rhombohedral Mo5Cr2YO12 in R3 by r2SCAN+U -> ΔHf -2.2 eV per atom
trigonal ordered GaSe0.75S0.25 in P3m1 by G0W0 with spin-orbit coupling -> theoretical band-gap energy 2.3 eV
ZrNbMn4 in R3m, (11-23) surface by r2SCAN+rVV10 -> E_surf 2.3 J/m^2
tetragonal Al2Mn4B4O12Te in I-42m by r2SCAN+U -> ΔHf -2.5 eV per atom
monoclinic RuLaSiO5 in C2/c by HSE06 -> mean atomic volume 12 A^3/atom
(011)-oriented monoclinic Mn5Nb4Li6H30 surface in C2/m by r²SCAN -> electron work function 3.8 eV
monoclinic Bi2FeW in Cm by r2SCAN+rVV10 (remark: the magnetic order is undecided) -> net spin moment 0.6 Bohr magnetons per atom
Nb12CrAl5C6 in P-62m by r²SCAN -> ΔHf -0.5 eV per atom
Fe2Co in P4/mmm by r²SCAN -> bulk modulus 195 GPa
cubic ordered Cs2Te0.25Se0.75 in Pm-3m by r²SCAN -> elastic shear modulus 5 GPa, Young's modulus 13 GPa
monoclinic ClF·HF in P2_1 by rev-vdW-DF2 -> net spin moment 0.0 Bohr magnetons per atom
trigonal Co2As2O7 in P-31m by r2SCAN+U (remark: the crystal is unstable) -> energy required to liberate one O2 molecule 2.18 eV per molecule